Simulation summary

| Crystal | System | Functional | Remark | Result |
|---|---|---|---|---|
| amorphous In-Ga-Zn oxide (In:Ga:Zn = 5:1:3) | In atom (bonded to 6 O; 2.84 Å from the defect) at an O vacancy holding two H (charge +2; as one H on metal and a hydroxyl; the missing O was bonded to 3 In and 1 Zn; nearest metals In at 2.1 Å, In at 2.1 Å, In at 2.6 Å, Zn at 2.7 Å and In at 3.6 Å) | LAK on r2SCAN geometries | such values missed their lab check, which had only other elements; a learned potential made the glass; includes a lasting rearrangement of the glass | C_Q (e²qQ/h) of ¹¹⁵In -192 MHz |
| amorphous In-Zn mixed oxide with a molar In-to-Zn ratio of 1:1 | In atom (bonded to 6 O; 2.98 Å from the defect) at interstitial H (charge +1; as a hydroxyl; nearest metals Zn at 2.4 Å, Zn at 2.6 Å, In at 2.6 Å, In at 2.8 Å and In at 3.0 Å) | HSE06 on r2SCAN geometries | such values missed their lab check, which had only other elements; a learned potential made the glass | C_Q (e²qQ/h) of ¹¹⁵In -134 MHz |
| amorphous indium gallium zinc oxide with an atomic ratio of In:Ga:Zn = 4:2:3 | In atom (bonded to 5 O; 3.70 Å from the defect) at an O vacancy holding one H (charge +1; as H on metal; the missing O was bonded to 1 In, 1 Ga and 2 Zn; nearest metals Zn at 1.8 Å, Zn at 2.1 Å, In at 2.5 Å, Ga at 2.9 Å and Zn at 3.4 Å) | r2SCAN | such values missed their lab check, which had only other elements; a learned potential made the glass; the sign means little, as η is near 1 | C_Q (e²qQ/h) of ¹¹⁵In 148 MHz; EFG asymmetry parameter η 0.94 |
| amorphous indium gallium zinc oxide with an atomic ratio of In:Ga:Zn = 2:2:1 | In atom (bonded to 6 O at 2.04 to 2.62 Å), no defects, quench #6 | HSE06 on r2SCAN geometries | such values missed their lab check, which had only other elements; a learned potential made the glass | C_Q (e²qQ/h) of ¹¹⁵In 262 MHz |
| amorphous InGaZnO4 of low density (4.75 g/cm³) | In atom (bonded to 5 O at 2.09 to 2.22 Å) (the lower in coupling of 2 such), defect-free, quenched sample 2 | r2SCAN with semicore states | such values missed their lab check, which had only other elements; a learned potential made the glass | C_Q (e²qQ/h) of ¹¹⁵In -129 MHz |
| amorphous In-Ga-Zn oxide (In:Ga:Zn = 3:1:2) | In atom (bonded to 6 O at 2.09 to 2.63 Å), defect-free, quenched sample 4 | r2SCAN | such values missed their lab check, which had only other elements; a learned potential made the glass | C_Q (e²qQ/h) of ¹¹⁵In 295 MHz; EFG asymmetry parameter η 0.79 |
| amorphous In-Ga-Zn oxide (In:Ga:Zn = 2:1:2) | In atom (bonded to 5 O at 2.10 to 2.32 Å), defect-free, quenched sample 1 | r2SCAN | such values missed their lab check, which had only other elements; a learned potential made the glass | C_Q (e²qQ/h) of ¹¹⁵In 193 MHz; EFG asymmetry parameter η 0.63 |
| amorphous indium gallium zinc oxide with an atomic ratio of In:Ga:Zn = 4:1:1 | In atom (bonded to 4 O; to 6 O without the defect; 2.98 Å from the defect) at an O vacancy holding two H (charge 0; as two H on metals; the missing O was bonded to 3 In and 1 Zn; nearest metals In at 2.1 Å, In at 2.1 Å, In at 2.1 Å, In at 3.3 Å and In at 3.8 Å) | r2SCAN | such values missed their lab check, which had only other elements; a learned potential made the glass; includes a lasting rearrangement of the glass; the sign means little, as η is near 1 | C_Q (e²qQ/h) of ¹¹⁵In -297 MHz; EFG asymmetry parameter η 0.93 |
| amorphous indium gallium zinc oxide with an atomic ratio of In:Ga:Zn = 3:2:1 | In atom (bonded to 4 O; 2.67 Å from the defect) at interstitial H (charge -1; as H on metal; nearest metals Ga at 1.6 Å, In at 2.5 Å, In at 2.7 Å, Ga at 3.2 Å and Ga at 3.3 Å) | r2SCAN | such values missed their lab check, which had only other elements; a learned potential made the glass; usually not the lowest form at this charge; includes a lasting rearrangement of the glass; the sign means little, as η is near 1 | C_Q (e²qQ/h) of ¹¹⁵In 208 MHz; EFG asymmetry parameter η 0.95 |
| amorphous indium gallium zinc oxide with an atomic ratio of In:Ga:Zn = 1:3:2 | In atom (bonded to 5 O; 3.65 Å from the defect) at interstitial H (charge +1; as a hydroxyl; nearest metals Zn at 2.2 Å, Zn at 2.4 Å, Ga at 2.4 Å, Zn at 2.5 Å and Zn at 2.5 Å) | LAK on r2SCAN geometries | such values missed their lab check, which had only other elements; a learned potential made the glass | C_Q (e²qQ/h) of ¹¹⁵In -162 MHz |
| In2O3 in the amorphous phase | In atom (bonded to 6 O; 3.40 Å from the defect) at interstitial H (charge -1; as H on metal; nearest metals In at 1.8 Å, In at 2.0 Å, In at 3.1 Å, In at 3.4 Å and In at 3.4 Å) | LAK on r2SCAN geometries | such values missed their lab check, which had only other elements; a learned potential made the glass; usually not the lowest form at this charge; includes a lasting rearrangement of the glass | C_Q (e²qQ/h) of ¹¹⁵In 74 MHz |
| amorphous In-Ga-Zn oxide (In:Ga:Zn = 10:1:1) | In atom (bonded to 5 O at 2.05 to 2.16 Å), defect-free, quenched sample 1 | r2SCAN with semicore states | such values missed their lab check, which had only other elements; a learned potential made the glass | C_Q (e²qQ/h) of ¹¹⁵In -223 MHz |
| amorphous In-Ga mixed oxide with a molar In-to-Ga ratio of 3:1 | In atom (bonded to 6 O; 3.32 Å from the defect) at interstitial H (charge +1; as a hydroxyl; nearest metals Ga at 2.4 Å, In at 2.5 Å, Ga at 2.5 Å, In at 2.6 Å and In at 3.3 Å) | r2SCAN | such values missed their lab check, which had only other elements; a learned potential made the glass; the sign means little, as η is near 1 | C_Q (e²qQ/h) of ¹¹⁵In 141 MHz; EFG asymmetry parameter η 0.98 |
| amorphous In-Zn oxide (In:Zn = 1:5) | In atom (bonded to 6 O at 2.13 to 2.35 Å), defect-free, quenched sample 2 | HSE06 on r2SCAN geometries | such values missed their lab check, which had only other elements; a learned potential made the glass | C_Q (e²qQ/h) of ¹¹⁵In -192 MHz |
| amorphous In-Ga mixed oxide with a molar In-to-Ga ratio of 1:1 | In atom (bonded to 5 O; 3.76 Å from the defect) at an O vacancy holding two H (charge +2; as one H on metal and a hydroxyl; the missing O was bonded to 1 In and 2 Ga; nearest metals Ga at 1.8 Å, Ga at 1.9 Å, In at 2.4 Å, Ga at 3.4 Å and In at 3.8 Å) | HSE06 on r2SCAN geometries | such values missed their lab check, which had only other elements; a learned potential made the glass | C_Q (e²qQ/h) of ¹¹⁵In -290 MHz |
| amorphous indium gallium zinc oxide with an atomic ratio of In:Ga:Zn = 2:1:1 | In atom (bonded to 4 O and 1 H; to 5 O without the defect; 2.31 Å from the defect) at an O vacancy holding one H (charge -1; as H on metal; the missing O was bonded to 2 In and 2 Zn; nearest metals Zn at 1.5 Å, Zn at 2.1 Å, In at 2.5 Å, In at 2.5 Å and In at 2.9 Å) | LAK on r2SCAN geometries | such values missed their lab check, which had only other elements; a learned potential made the glass; it may ionize in a larger cell; metals trap two of the electrons, and in HSE06 such forms are almost never as stable as charge +1; includes a lasting rearrangement of the glass | C_Q (e²qQ/h) of ¹¹⁵In -157 MHz |
| amorphous In-Zn mixed oxide with a molar In-to-Zn ratio of 2:1 | In atom (bonded to 6 O; 2.19 Å from the defect) at an O vacancy (charge +2; the missing O was bonded to 3 In; nearest metals In at 2.2 Å, In at 2.4 Å, In at 2.6 Å, In at 3.2 Å and Zn at 3.3 Å) | LAK on r2SCAN geometries | such values missed their lab check, which had only other elements; a learned potential made the glass | C_Q (e²qQ/h) of ¹¹⁵In -150 MHz |
| amorphous indium gallium zinc oxide with an atomic ratio of In:Ga:Zn = 1:1:4 | In atom (bonded to 5 O; 3.78 Å from the defect) at an O vacancy (charge +2; the missing O was bonded to 1 In and 3 Zn; nearest metals In at 1.6 Å, Zn at 2.5 Å, Zn at 2.5 Å, Zn at 2.7 Å and Ga at 3.0 Å) | r2SCAN | such values missed their lab check, which had only other elements; a learned potential made the glass | C_Q (e²qQ/h) of ¹¹⁵In 165 MHz; EFG asymmetry parameter η 0.47 |